First-principles data

At the r2SCAN+rVV10 level, the reaction H2(g) + Cl* → H* + HCl(g) (exchange with a surface group; the two bonds swap partners) at a surface Ge atom on Cl-covered Ge(001)-2×1 (2.56 nm² cell) (remark: not checked against measurements) shows an adsorption energy before reaction (negative if bound) of -0.03 eV, an energy of reaction between isolated reactants and isolated products of 0.55 eV, a reaction energy excluding product desorption (separated reactants to adsorbed products) of 0.42 eV and a product desorption energy of 0.13 eV.

At the rev-vdW-DF2//r2SCAN+rVV10 level, the reaction SiMe3(NMe2) → SiMe3* + NMe2* (dissociative adsorption) on bare α-quartz SiO2(0001), closed by siloxane bridges (1.44 nm² cell) (remark: not checked against measurements) shows an adsorption energy before reaction (negative if bound) of -0.45 eV.

According to HSE06-D3(BJ)//r2SCAN+rVV10 with a CCSD(T) cluster correction, the etch step (*Si)3Si(NH2) + H2O(g) → (*Si)2Si(NH2)(OH) + *SiH (H2O breaking the Si-Si back bond) on H/Si(111) at a coverage of one H on every top-layer Si atom (1.15 nm² cell) (remark: not checked against measurements) has a reactant adsorption energy (negative if bound) of -0.25 eV and a ΔE_rxn from isolated reactants to product of 0.04 eV.

According to r2SCAN+rVV10, the reaction SiCl3CH3(g) → SiCl2CH3* + Cl* (dissociative adsorption) at two neighbouring top atoms (bare Si and bare Si) on 4H-SiC(0001) with H on all other sites (0.98 nm² cell) (remark: not checked against measurements; a structure isn't fully relaxed; its electronic state is in doubt) has an adsorption energy before reaction (negative if bound) of -0.32 eV.

At the r2SCAN+rVV10 level, the etch step (*N)2(*NH)SiF + H2O(g) → (*N)2SiF(OH)···*NH2 (H2O adding across the Si-N back bond (to *NH)) on β-Si3N4(0001) (F: 6.0 nm⁻², NH: 6.0 nm⁻²) (1.50 nm² cell) (remark: not checked against measurements) shows a reactant adsorption energy (negative if bound) of -0.45 eV and a ΔE_rxn from isolated reactants to product of 0.54 eV.

According to rev-vdW-DF2//r2SCAN+rVV10, the reaction O-ZnEt* + O3 → O-Zn(CH2CH2-OOOH)* (oxidant's insertion; following O-H* + ZnEt2 → O-ZnEt* + C2H6; the grafted Zn is bonded to one O and one OH of the surface) on hydroxylated wurtzite ZnO(0001) with 5.6 bridging OH/nm² (1.08 nm² cell) (remark: not checked against measurements; an electron probably moves on adsorption; its electronic state is in doubt; the polar slab has an unscreened field; the surface has already gained unpaired spins) has an adsorption energy before reaction (negative if bound) of -1.21 eV.

According to HSE06-D3(BJ)//r2SCAN+rVV10, the etch step (*Ge)(*Si)SiCl2 + Cl(g) → (*Si)SiCl3 + *Ge• (Cl• breaking the Si-Ge back bond, from the Si side; once the site has reacted with 1 Cl2) on Si0.5Ge0.5(100)-(2×1), with one Cl on each dimer atom (1.22 nm² cell) (remark: not checked against measurements; includes the strain of a crowded layer; one random arrangement of the alloy; without the halogen atom's spin-orbit coupling) has an adsorption energy before reaction (negative if bound) of -0.28 eV.